First-principles data

Compound & Symmetry & Case & Theory & Remark & Result \\
\hline
marcasite-type RuAs2 & - & +2% biaxial strain in the (001) plane, other dimensions held & DFT (PBEsol) & - & strain energy 18.33 meV atom⁻¹; ⟨σ∥⟩ (tension positive) 8.523 GPa \\
niningerite (MgS) & - & -3% uniaxial strain along [110] & DFT (PBE) & - & strain energy 6.905 meV atom⁻¹; uniaxial stress (tension positive) -4.202 GPa \\
Al1 B1 N2 & P3m1 & +2.4% biaxial strain in the (10-10) plane & AM05 & - & strain energy 16.43 meV atom⁻¹; ⟨σ∥⟩ (tension positive) 12.81 GPa \\
Al1 B2 N2 P1 & P3m1 & -0.75% biaxial strain in the (0001) plane & DFT (PBEsol) & - & strain energy 1.596 meV atom⁻¹; ⟨σ∥⟩ (tension positive) -3.670 GPa \\
Si1 Sn1 & P63mc & +0.75% biaxial strain in the (0001) plane & DFT-LDA & - & strain energy 1.474 meV atom⁻¹; ⟨σ∥⟩ (tension positive) 1.188 GPa \\
Al2BAs3 & I-4m2 & -1.5% biaxial strain in the (110) plane, other dimensions held & PBEsol+D3(BJ) & - & strain energy 5.554 meV atom⁻¹; ⟨σ∥⟩ (tension positive) -3.265 GPa \\
C1 N1 Na1 O1 & R3m & +1.5% biaxial strain in the (0001) plane, other dimensions held & MACE-MPA-0 (machine-learned potential) & - & strain energy 0.922 meV atom⁻¹; ⟨σ∥⟩ (tension positive) 0.633 GPa \\
B2 PdCu & - & +1.5% biaxial strain in the (110) plane & PET-OMAD-S (machine-learned potential) & - & strain energy 5.082 meV atom⁻¹; ⟨σ∥⟩ (tension positive) 4.022 GPa \\
Mg1 O1 & Fm-3m & +1.12% shear strain between [001] and [110] & r2SCAN+D4 & - & strain energy 0.569 meV atom⁻¹; shear stress component 1.795 GPa \\
fluorite-type AuIn2 & - & +3% biaxial strain in the (111) plane & RPBE & doubtful & strain energy 11.18 meV atom⁻¹ \\
delta-Al3Ni2 & - & +1% uniaxial strain along [0001] & PW91 & doubtful & strain energy 1.164 meV atom⁻¹ \\
Ge1 S1 Se1 & P3m1 & -1% uniaxial strain along [0001] & PBEsol+D3 & - & strain energy 0.381 meV atom⁻¹; uniaxial stress (tension positive) -0.345 GPa \\
Be1 S2 Zn1 & P-4m2 & -1.2% uniaxial strain along [100] & PET-OMAD-S (machine-learned potential) & - & strain energy 0.910 meV atom⁻¹; uniaxial stress (tension positive) -1.466 GPa \\
Cu3Au-type ScPt3 & - & +1.5% uniaxial strain along [001] & PET-MAD-S 1.6 (machine-learned potential) & - & strain energy 1.853 meV atom⁻¹; uniaxial stress (tension positive) 2.439 GPa \\
Ga & Cmce & +0.5% uniaxial strain along [100] & PET-OMAD-S (machine-learned potential) & - & strain energy 0.068 meV atom⁻¹; uniaxial stress (tension positive) 0.234 GPa \\
C2 Hf1 Si1 & R3m & +2.4% biaxial strain in the (0001) plane, other dimensions held & SCAN & - & strain energy 17.69 meV atom⁻¹; ⟨σ∥⟩ (tension positive) 8.678 GPa \\